First-principles data

* SrAuSn2 (space group No. 63), (100) slab, top layer SrAuSn2, then SrAuSn2: r2SCAN E_vac − EF 3.5 eV